[a mean-field microkinetic model on optB88-vdW//rev-vdW-DF2 (worse than guessing on published processes)] thermal ALD of rhodium on the (111) surface of Rh from (methylcyclopentadienyl)(1,3-cyclohexadiene)rhodium, then O₂, then CH₃OH, doses: 10 Pa for 2 s then 100 Pa for 10 s then 100 Pa for 10 s, with 5 s purges, chd: 1,3-cyclohexadiene (remark: this model missed its lab check; the model has no sink for the precursor's carbon, so any that stays limits growth; no growth of Rh, with solid C favoured; that may be false, as this functional puts deposition too far uphill): net Rh GPC at 100 °C = 0.00 atoms/nm²